Simulation summary

When an ordered monolayer of the alcohol C12H26O (R-OH → RO* + ½ H2, R = dodecyl) on unfunctionalized RuAl(110) (3.19 molecules per nm², 2 per cell) is calculated with optB88-vdW on rev-vdW-DF2 geometries (remark: not checked against measurements; r2SCAN+rVV10's magnetism here may be an artefact), the energy of reaction per attached molecule starting from the unfunctionalised substrate and the gas (negative if downhill) is -2.36 eV.

When Si dangling bond with two Si and one O back bonds near the Si(001)/SiO₂ interface (1.2 Å into the Si from interface 1, total charge 0, reaction: Si-H → bare Si + H on a nearby anion) is calculated with RPBE (remark: one path at one site in one model; the same calculation in HSE06 missed its lab check), the forward activation energy is 2.61 eV.

When interstitial O₂ in amorphous In-Zn-O (In:Zn = 1:1) (Fermi level at the conduction band minimum, against O2 gas) is calculated with HSE06 (remark: a learned potential made the glass; not checked against measurements, and a related check on crystals missed; without dispersion), the σ(E_f) across void-adjacent sites for q = 0 is 0.38 eV.

We ran a mean-field microkinetic model on RPBE//rev-vdW-DF2 (worse than guessing on published processes) on thermal ALD of MoSi2 on Mo/Si-terminated tetragonal MoSi2(110) from MoH2Cp2, then SiH3N(CH3)2 (doses: 10 Pa for 2 s then 100 Pa for 10 s, with 5 s purges) (remark: this model missed its lab check; the precursor already loosens a ligand as it lands; the model has no sink for the precursor's carbon, so any that stays limits growth; no growth of MoSi2, with solid C favoured; that may be false, as this functional puts deposition too far uphill) and found that its net growth per cycle (GPC) of Mo at 100 °C is 0.00 atoms/nm², its net growth per cycle (GPC) of Si at 100 °C is 0.00 atoms/nm², its net growth per cycle (GPC) of Mo at 200 °C is 0.00 atoms/nm², its net growth per cycle (GPC) of Si at 200 °C is 0.00 atoms/nm², its net growth per cycle (GPC) of Mo at 300 °C is 0.00 atoms/nm² and its net growth per cycle (GPC) of Si at 300 °C is 0.00 atoms/nm².

When an O atom (bonded to 1 Ga and 2 Zn; 3.09 Å from the defect) at interstitial H (charge -1; as H on metal; nearest metals Zn at 1.6 Å, Zn at 1.7 Å, Ga at 3.0 Å, Ga at 3.1 Å and Zn at 3.6 Å) in amorphous In-Ga-Zn oxide (In:Ga:Zn = 1:1:4) is calculated with r2SCAN (remark: not checked against measurements; a learned potential made the glass; usually not the lowest form at this charge; without the cell's charged background, about 0.2 eV higher per unit of positive charge; with the core hole its sign may differ), the O 1s binding energy shift in the initial-state approximation, relative to the O mean in the pristine film is -0.19 eV and the defect-induced initial-state shift in the O 1s binding energy of the same atom is 0.04 eV.

We ran r²SCAN+rVV10 + SOC on free-standing 2H-MoTe₂ monolayer with an adsorbed Zr atom (remark: the same atoms are lower as another defect; such values missed their lab check) and found that its transition level ε(+2/+1) measured from the VBM is -0.15 eV, its transition level ε(+2/+1) measured down from the CBM is 1.19 eV, its vacuum-referenced (+2/+1) charge transition level is -5.09 eV, its transition level ε(+1/0) measured from the VBM is 0.66 eV, its transition level ε(+1/0) measured down from the CBM is 0.38 eV and its vacuum-referenced (+1/0) charge transition level is -4.29 eV.

We ran r²SCAN on r²SCAN+rVV10 geometries on the reaction Al-O + H2 → Al-H + H-O of one molecule with one Al-O bond in amorphous LaAlO₃ network (at one 1.78 Å bond picked for a low transition state, with the attacked Al bonded to 4 O, and the leaving O to 3 Al and 1 La at angles of 91°, 92° and 175° to the bond) (remark: not checked against measurements; a learned potential made the glass; the search is unsure in glasses with a metal) and found that its reactant complex energy with respect to the isolated molecule and the empty glass is 0.10 eV.

We ran r2SCAN on interstitial phosphorus (Pᵢ) diffusion in Ta (Im-3m) (remark: not checked against measurements) and found that its 3D migration energy barrier Em without zero-point correction is 0.96 eV and its migration energy for three-dimensional diffusion including zero-point energy is 0.93 eV.

We ran r²SCAN on HSE06 geometries on titanium replacing hafnium neighboring fluorine replacing oxygen in HfZrO₄ (Pc) (polar orthorhombic phase, Hf and Zr in alternate (001) planes, charge -1, spin 1, on the O site with 2 Hf and 1 Zr at a mean 2.11 Å, about C1 symmetry, nucleus: O with 2 Zr at 2.11 to 2.18 Å, 1 Ti at 2.16 Å and 1 Hf at 2.17 Å, 2.16 Å from the atom with the most spin) (remark: in a test radical the isotropic part was over 25% off the all-electron value) and found that its isotropic hyperfine interaction with the oxygen-17 nucleus is 0.70 MHz and its axial component of the ¹⁷O hyperfine tensor, (A∥ − A_iso)/2 is 0.60 MHz.

We ran r2SCAN on interstitial beryllium (Beᵢ) diffusion in Ti₂AlN (P6₃/mmc) and found that its magnetic moment of Be in the lowest-energy state is 0 μ_B, its defect-induced volume change upon relaxation, lowest-energy state is 4.1 Å³, its shortest Be-Al distance in the lowest-energy state is 2.15 Å and its shortest Be-Ti distance in the lowest-energy state is 2.73 Å.

We ran r2SCAN on barium replacing aluminum in YAG (Y₃Al₅O₁₂) (Ia-3d) (on the 24d site with 4 O neighbours at a mean 1.77 Å) (remark: this charge state isn't settled) and found that its shortest Ba–O separation, defect charge -1 is 2.30 Å and its barium displacement from the lattice site in the -1 charge state is 0.02 Å.

We ran r²SCAN+rVV10 on the reaction S-S + H2 → S-H + H-S of one molecule with one S-S bond in amorphous GeS₂ network (at one 2.05 Å bond picked for a low transition state and as typical, with the attacked S bonded to 1 S and 1 Ge, and the leaving S to 1 S and 1 Ge at an angle of 100° to the bond) (remark: a learned potential made the glass; includes a lasting rearrangement of the glass) and found that its zero-point energy correction to the pre-reaction complex energy (relative to the free gas and the empty glass) is 0.07 eV and its change in zero-point energy on reaction (from the free molecule and the empty glass) is 0.16 eV.

We ran HSE06 on interstitial C near the interface of Al2O3 on 4H-SiC(0001) (1.7 Å into the 4H-SiC from interface 2, the C face, (000-1), of 4H-SiC against Al2O3, bonded to 2 C at charge +2, bonded to 2 C + 1 Si at charge -2) (remark: one site in one model; a metastable level; includes a wider rearrangement of the stack; the defect moves or rebonds away from this site; not converged with the cell's size; this method missed its lab check; includes rebonding) and found that its Franck–Condon level for +1 → 0 above the valence band top of 4H-SiC is 2.36 eV, its E_rel (q: +1 → 0, after the vertical transition) is 1.51 eV, its Franck–Condon level for 0 → +1 above the valence band top of 4H-SiC is -0.17 eV, its E_rel (q: 0 → +1, after the vertical transition) is 1.02 eV and its ΔQ (+1/0) is 22.1 amu^½ Å.

When the band of the symmetric C-H stretch of CH3 bonded to N (2 modes per cell) at the reacting site after the step Si-H* + Hf(NEtMe)4 → Si-Hf(NEtMe)3* + HNEtMe on Si₀.₅Ge₀.₅(100)-(2×1):H (one H bonded to each dimer atom) (1.2 nm² cell) is calculated with r²SCAN+rVV10 (remark: one random arrangement of the alloy; the product may have lower forms), the ν̃_harm of the band's lowest-wavenumber component is 2912 cm-1, the highest harmonic normal-mode frequency within the band is 2933 cm-1, the band position in the harmonic approximation with the electric vector perpendicular to the surface is 2913 cm-1 and the harmonic frequency for in-plane polarization is 2927 cm-1.

When beryllium replacing silicon in Mo₃Si (Pm-3n) is calculated with RPBE on r²SCAN geometries (remark: not checked against measurements), the defect formation energy of dissolved Be, chemical potentials fixed by bulk Be and bulk Si is 0.84 eV.

We ran LC-ωPBE-D3(BJ)/SMD//B3LYP-D4 on the Ti-N bond-breaking reaction in wet etching of an oxidized titanium nitride surface (modeled as the cluster Ti(OH)₃-NHTi(OH)₃) by aqueous HF₂⁻ (3 further explicit waters, etchant at 1 mol/L, a path on which the metal first binds the new group) (remark: this method missed its lab check; includes the metal's uptake of water; the metal may hold too few waters; forms with a further bridge, which can be much lower, were left out) and found that its ΔG of the product complex vs. separated reactants (25 °C) is -132.6 kJ/mol.

When As on Te's site in zinc-blende CdTe (F-43m) is calculated with r²SCAN+rVV10 (remark: this charge state isn't settled), the shortest As–Cd separation, defect charge 0 is 2.58 Å and the arsenic displacement from the lattice site in the 0 charge state is 0.10 Å.

When the ligand transfer F* + BCl3 → Cl* + BFCl2, which hands Cl to a top Al atom (originally bonded to 5 F; already with 1 Cl in place of as many F) on α-AlF₃(01-12), 5c site (1.92 nm² cell) is calculated with rev-vdW-DF2//r²SCAN+rVV10 (remark: r2SCAN+rVV10 missed its lab check on barriers; a higher saddle may lie on the way; a more strongly bound state lies off this path; no saddle was found; other bonds change too; the ligand ends on another atom), the effective activation energy Ea,eff (largest uphill climb from any state to a later one, desorption included) is 0.35 eV.

When an O atom (bonded to 3 Hf at 1.96 to 2.17 Å; 3.1 Å from the defect's centre; 5.8 Å into the amorphous HfO2 from the other interface) at an O vacancy (charge +2; 3.7 Å into the amorphous HfO2 from the interface) in a stack of a-HfO₂ on a-InGaZn₄O₇ is calculated with r²SCAN ΔSCF on HSE06 geometries (remark: atoms' shifts narrowly missed their lab check; one small model of the interface; includes a wider rearrangement of the stack; atoms move off their sites; the defect has rebonded away from its first site), the ΔBE (O 1s, same atom, with defect minus without) is 0.55 eV.

When the decomposition of Ta(CH₃)₃Cl₂* to Ta(CH₂)(CH₃)₂Cl₂* + H* over aluminum-terminated Al₃Ta(110) with preadsorbed tantalum (17.9 atoms/nm²) (1.4 nm² cell) is calculated with harmonic transition-state theory on rev-vdW-DF2 (remark: this method missed its lab check on clean surfaces' barriers; it may split as it lands; may be too fast, as any rise to the separated fragments isn't counted), the log10(kf/s⁻¹) at 200 °C is 11.7, the log10(kf/s⁻¹) at 300 °C is 12.0 and the log10(kf/s⁻¹) at 400 °C is 12.2.

We ran ωB97M(2) with measured sublimation enthalpies and rev-vdW-DF2's formation energy of the solid on the reaction Sc(MeCp)3(g) + Si2Cl6(g) → ScSi(s) + 1/2 MeCpH(g) + 5/2 cyclo[C(CH2)CHCHCHCH](g) + SiCl4(g) + 2 HCl(g) (MeCpH: 1-methylcyclopentadiene) (remark: the same calculation in ωB97M-V missed its lab check) and found that its change in enthalpy on reaction, ΔH, at 298 K is 6.22 eV.

When niobium at a substitutional site in diamond-cubic Ge (Fd-3m) (at the measured lattice, charge -1, spin 1, about Td symmetry, nucleus: Ge with 3 Ge at 2.44 Å and 1 Nb at 2.53 Å, 2.53 Å from the atom with the most spin, mean of 4 alike) is calculated with HSE06 (remark: the isotropic part lacks core polarization), the ⁷³Ge hyperfine principal value A1 (ordered by increasing magnitude) is 17.0 MHz, the ⁷³Ge principal hyperfine coupling constant of intermediate magnitude is 17.0 MHz and the germanium-73 hyperfine interaction along the principal axis of strongest coupling is 18.3 MHz.

We ran HSE06 on Ge on Si's site next to Se on Si's site in diamond cubic Si (Fd-3m) (net spin 1 μB at charge +1 and 0 μB at charge 0) (remark: such energies were too low in their lab check) and found that its Eem for electron capture at q = +1 (vertical, if radiative) is 0.20 eV, its vertical excitation energy from the defect level to the CBM, initial charge state 0 is 0.24 eV, its Eem for hole capture at q = 0 (vertical, if radiative) is 0.90 eV and its vertical photoionization energy for hole emission from charge state +1 is 0.94 eV.

We ran r2SCAN on amorphous MoN with one Mo atom replaced by Re (mean over sites) (remark: not checked against measurements; a learned potential made the glass; only 1 site gave a value; sites were chosen for an easy hop of the host's atom) and found that its E_bind to an adjacent Mo vacancy (> 0 for attraction) is 0.28 eV and its difference in vacancy-mediated diffusion activation energy from Mo self-diffusion, taken as barrier difference less vacancy binding energy is -0.09 eV.